Calculated properties

Q: What does TASK on r2SCAN geometries give for As-doped CdTe (F-43m, 2.3×10²⁰ cm⁻³, 1.56% of Te sites substituted) (periodically repeated neutral impurity, at the pure host's r2SCAN+rVV10 lattice constants, SOC not included) (remark: not checked against measurements)?
A: The hole Fermi energy measured down from the top of the valence band is 0.074 eV and the E_CBM − E_F is 2.005 eV.

Q: What does TASK on r2SCAN geometries give for BN in the cubic F-43m structure with 6.25% of the N atoms replaced by C (5.3×10²¹ cm⁻³) (neutral dopants in a periodic supercell, undoped r2SCAN lattice parameters, without SOC) (remark: not checked against measurements)?
A: The depth of E_F below the valence-band edge for rigid undoped-host bands with the same hole count is 0.521 eV and the rigid-band density of states at the Fermi level of the undoped host at the same hole concentration is 1.6e+22 per eV per cm³.

Task: estimate the LAK on r2SCAN+rVV10 geometries result for γ-InSe (R3m) with Cd on 6.25% of the In sites (1.1×10²¹ cm⁻³) (bulk layered crystal, periodic array of neutral dopants, site beside 3 Se and 1 In (in its layer's lower half, along z), at the undoped r2SCAN+rVV10 lattice, site symmetry 3m, no spin-orbit coupling) (remark: not checked against measurements; another form is close in energy, and other methods may prefer it).
Answer: Fermi level position below the valence band maximum of the undoped host at the same hole concentration with a jellium background 0.461 eV

Q: What does TASK on r2SCAN geometries give for As-doped CdTe (F-43m, 9.0×10²⁰ cm⁻³, 6.25% of Te sites substituted) (periodically repeated neutral impurity, at the pure host's r2SCAN+rVV10 lattice constants, SOC not included) (remark: not checked against measurements)?
A: The hole Fermi energy measured down from the top of the valence band is 0.171 eV and the E_CBM − E_F is 2.045 eV.

Q: What does r²SCAN give for Zn-doped GaP (F-43m, 3.9×10²⁰ cm⁻³, 1.56% of Ga sites substituted) (neutral dopants in a periodic supercell, undoped r2SCAN lattice parameters, without SOC) (remark: not checked against measurements)?
A: The hole Fermi energy measured down from the top of the valence band is 0.134 eV and the E_CBM − E_F is 1.959 eV.

Q: What does LAK on r2SCAN geometries give for C-doped GaP (F-43m, 7.7×10²⁰ cm⁻³, 3.12% of P sites substituted) (neutral dopants in a periodic supercell, undoped r2SCAN lattice parameters, without SOC) (remark: not checked against measurements)?
A: The Fermi level position below the valence band maximum of the undoped host at the same hole concentration with a jellium background is 0.207 eV.

Task: estimate the TASK on r2SCAN geometries result for Mg-doped InSb (F-43m, 4.5×10²⁰ cm⁻³, 3.12% of In sites substituted) (periodically repeated neutral impurity, at the pure host's r2SCAN+rVV10 lattice constants, SOC not included) (remark: not checked against measurements).
Answer: depth of E_F below the valence-band edge for rigid undoped-host bands with the same hole count 0.210 eV and rigid-band density of states at the Fermi level of the undoped host at the same hole concentration 3.4e+21 per eV per cm³

Q: What does r²SCAN give for InAlP2 (P-4m2) with Zn on 6.25% of the In sites (6.8×10²⁰ cm⁻³) (ordered alloy, periodic array of neutral dopants, at the undoped r2SCAN lattice, no spin-orbit coupling) (remark: not checked against measurements)?
A: The hole Fermi energy measured down from the top of the valence band is 0.203 eV and the E_CBM − E_F is 2.116 eV.

Task: estimate the r²SCAN result for GaAlAs2:Be (P-4m2, [Be] = 6.8×10²⁰ cm⁻³, 6.25% of Ga sites) (atomically ordered alloy, neutral dopants on a regular lattice, r2SCAN cell of the dopant-free crystal, SOC off) (remark: not checked against measurements).
Answer: depth of E_F below the valence-band edge for rigid undoped-host bands with the same hole count 0.186 eV and rigid-band density of states at the Fermi level of the undoped host at the same hole concentration 5.9e+21 per eV per cm³

Task: estimate the r²SCAN result for BP (F-43m) with Be on 3.12% of the B sites (1.3×10²¹ cm⁻³) (periodic array of neutral dopants, at the undoped r2SCAN lattice, no spin-orbit coupling) (remark: not checked against measurements).
Answer: hole Fermi energy measured down from the top of the valence band 0.340 eV and E_CBM − E_F 1.682 eV

Q: What does LAK on r2SCAN geometries give for AlSb:C (F-43m, [C] = 1.1×10²¹ cm⁻³, 6.25% of the Sb sublattice) (periodically repeated neutral impurity, at the pure host's r2SCAN+rVV10 lattice constants, SOC not included) (remark: not checked against measurements)?
A: The hole Fermi energy measured down from the top of the valence band is 0.221 eV and the E_CBM − E_F is 1.773 eV.

Q: What does r²SCAN give for Zn-doped AlAs (F-43m, 6.8×10²⁰ cm⁻³, 3.12% of Al sites substituted) (neutral dopants in a periodic supercell, undoped r2SCAN lattice parameters, without SOC) (remark: not checked against measurements)?
A: The depth of E_F below the valence-band edge for rigid undoped-host bands with the same hole count is 0.144 eV and the rigid-band density of states at the Fermi level of the undoped host at the same hole concentration is 7e+21 per eV per cm³.

Task: estimate the TASK on r2SCAN geometries result for ZnTe:P (F-43m, [P] = 1.1×10²¹ cm⁻³, 6.25% of the Te sublattice) (periodically repeated neutral impurity, at the pure host's r2SCAN+rVV10 lattice constants, SOC not included) (remark: not checked against measurements).
Answer: Fermi level position below the valence band maximum of the undoped host at the same hole concentration with a jellium background 0.257 eV

Q: What does HSE06 on r2SCAN+rVV10 geometries give for Mo-site-doped 2H-MoTe2 (P63/mmc) with an atomic ratio Nb/(Mo + Nb) of 4.17% (5.4×10²⁰ cm⁻³) (bulk layered material, ordered neutral dopants, lattice constants fixed at pristine r2SCAN+rVV10 values, SOC neglected) (remark: not checked against measurements; the sampled k-points may miss some valleys)?
A: The Fermi level position below the valence band maximum of the undoped host at the same hole concentration with a jellium background is 0.146 eV.

Task: estimate the LAK on r2SCAN geometries result for InAlP2 (P-4m2) with Mg on 12.5% of the In sites (1.4×10²¹ cm⁻³) (ordered alloy, periodic array of neutral dopants, at the undoped r2SCAN lattice, no spin-orbit coupling) (remark: not checked against measurements).
Answer: Fermi level position below the valence band maximum of the undoped host at the same hole concentration with a jellium background 0.279 eV

Task: estimate the LAK on r2SCAN geometries result for Ca-doped InP (F-43m, 6.1×10²⁰ cm⁻³, 3.12% of In sites substituted) (periodically repeated neutral impurity, at the pure host's r2SCAN+rVV10 lattice constants, SOC not included) (remark: not checked against measurements).
Answer: depth of E_F below the valence-band edge for rigid undoped-host bands with the same hole count 0.166 eV and rigid-band density of states at the Fermi level of the undoped host at the same hole concentration 5.7e+21 per eV per cm³

Task: estimate the TASK on r2SCAN geometries result for Ca-doped InAs (F-43m, 5.6×10²⁰ cm⁻³, 3.12% of In sites substituted) (periodically repeated neutral impurity, at the pure host's r2SCAN+rVV10 lattice constants, SOC not included) (remark: not checked against measurements).
Answer: Fermi level position below the valence band maximum of the undoped host at the same hole concentration with a jellium background 0.187 eV

Q: What does LAK on r2SCAN geometries give for Si3Ge:Tl (P-4m2, [Tl] = 3.8×10²⁰ cm⁻³, 3.12% of Ge sites) (atomically ordered alloy, neutral dopants on a regular lattice, r2SCAN cell of the dopant-free crystal, SOC off) (remark: not checked against measurements)?
A: The depth of E_F below the valence-band edge for rigid undoped-host bands with the same hole count is 0.182 eV and the rigid-band density of states at the Fermi level of the undoped host at the same hole concentration is 3.4e+21 per eV per cm³.

Task: estimate the LAK on r2SCAN geometries result for Si3Ge:Be (P-4m2, [Be] = 7.5×10²⁰ cm⁻³, 6.25% of Ge sites) (atomically ordered alloy, neutral dopants on a regular lattice, r2SCAN cell of the dopant-free crystal, SOC off) (remark: not checked against measurements).
Answer: hole Fermi energy measured down from the top of the valence band 0.398 eV and E_CBM − E_F 1.249 eV

Q: What does LAK on r2SCAN geometries give for InAlP2:Mg (P-4m2, [Mg] = 3.4×10²⁰ cm⁻³, 3.12% of Al sites) (atomically ordered alloy, neutral dopants on a regular lattice, r2SCAN cell of the dopant-free crystal, SOC off) (remark: not checked against measurements)?
A: The hole Fermi energy measured down from the top of the valence band is 0.133 eV and the E_CBM − E_F is 2.441 eV.

Q: What does TASK on r2SCAN geometries give for Cd-doped GaSb (F-43m, 5.5×10²⁰ cm⁻³, 3.12% of Ga sites substituted) (periodically repeated neutral impurity, at the pure host's r2SCAN+rVV10 lattice constants, SOC not included) (remark: not checked against measurements)?
A: The Fermi level position below the valence band maximum of the undoped host at the same hole concentration with a jellium background is 0.272 eV.

Task: estimate the TASK on r2SCAN geometries result for heavily zinc-doped GaAlAs2 (P-4m2) with 12.5% gallium-site substitution (1.4×10²¹ cm⁻³) (atomically ordered alloy, neutral dopants on a regular lattice, r2SCAN cell of the dopant-free crystal, SOC off) (remark: not checked against measurements).
Answer: Fermi level position below the valence band maximum of the undoped host at the same hole concentration with a jellium background 0.294 eV

Task: estimate the LAK on r2SCAN geometries result for GaAlAs2:Si (P-4m2, [Si] = 6.8×10²⁰ cm⁻³, 3.12% of As sites) (atomically ordered alloy, neutral dopants on a regular lattice, r2SCAN cell of the dopant-free crystal, SOC off) (remark: not checked against measurements).
Answer: hole Fermi energy measured down from the top of the valence band 0.171 eV and E_CBM − E_F 1.913 eV

Task: estimate the r²SCAN result for germanium (space group Fd-3m) with a substitutional zinc concentration of 1.4×10²¹ atoms/cm³ (3.12 at.%) (periodic dopants in the neutral charge state, undoped r2SCAN lattice vectors, spin-orbit effects omitted, bottom of the conduction band taken at L) (remark: not checked against measurements; the Fermi level is uncertain).
Answer: hole Fermi energy measured down from the top of the valence band 0.783 eV and E_CBM − E_F 1.087 eV

Task: estimate the TASK on r2SCAN geometries result for Ge (Fd-3m) with Zn on 0.781% of the Ge sites (3.4×10²⁰ cm⁻³) (periodic array of neutral dopants, at the undoped r2SCAN lattice, no spin-orbit coupling, conduction band edge taken at L) (remark: not checked against measurements).
Answer: Fermi level position below the valence band maximum of the undoped host at the same hole concentration with a jellium background 0.360 eV

Q: What does TASK on r2SCAN geometries give for Mg-doped GaP (F-43m, 3.9×10²⁰ cm⁻³, 1.56% of Ga sites substituted) (neutral dopants in a periodic supercell, undoped r2SCAN lattice parameters, without SOC) (remark: not checked against measurements)?
A: The Fermi level position below the valence band maximum of the undoped host at the same hole concentration with a jellium background is 0.145 eV.

Task: estimate the HSE06 on r2SCAN geometries result for InAs:Hg (F-43m, [Hg] = 1.1×10²¹ cm⁻³, 6.25% of the In sublattice) (periodically repeated neutral impurity, at the pure host's r2SCAN+rVV10 lattice constants, SOC not included) (remark: not checked against measurements).
Answer: hole Fermi energy measured down from the top of the valence band 0.273 eV and E_CBM − E_F 0.527 eV

Q: What does TASK on r2SCAN geometries give for Cd-doped AlSb (F-43m, 2.7×10²⁰ cm⁻³, 1.56% of Al sites substituted) (periodically repeated neutral impurity, at the pure host's r2SCAN+rVV10 lattice constants, SOC not included) (remark: not checked against measurements)?
A: The hole Fermi energy measured down from the top of the valence band is 0.107 eV and the E_CBM − E_F is 2.126 eV.

Q: What does r²SCAN give for C-doped InSb (F-43m, 4.5×10²⁰ cm⁻³, 3.12% of Sb sites substituted) (periodically repeated neutral impurity, at the pure host's r2SCAN+rVV10 lattice constants, SOC not included) (remark: not checked against measurements)?
A: The Fermi level position below the valence band maximum of the undoped host at the same hole concentration with a jellium background is 0.199 eV.

Q: What does HSE06 on r2SCAN geometries give for BAs:Be (F-43m, [Be] = 2.3×10²¹ cm⁻³, 6.25% of the B sublattice) (neutral dopants in a periodic supercell, undoped r2SCAN lattice parameters, without SOC) (remark: not checked against measurements)?
A: The Fermi level position below the valence band maximum of the undoped host at the same hole concentration with a jellium background is 0.612 eV.

Q: What does LAK on r2SCAN geometries give for InAlP2 (P-4m2) with Mg on 6.25% of the In sites (6.8×10²⁰ cm⁻³) (ordered alloy, periodic array of neutral dopants, at the undoped r2SCAN lattice, no spin-orbit coupling) (remark: not checked against measurements)?
A: The Fermi level position below the valence band maximum of the undoped host at the same hole concentration with a jellium background is 0.199 eV.

Q: What does r²SCAN give for crystalline germanium (Fd-3m) with 3.4×10²⁰ cm⁻³ of cadmium impurities occupying 0.781% of the lattice sites (periodic dopants in the neutral charge state, undoped r2SCAN lattice vectors, spin-orbit effects omitted, bottom of the conduction band taken at L) (remark: not checked against measurements)?
A: The Fermi level position below the valence band maximum of the undoped host at the same hole concentration with a jellium background is 0.327 eV.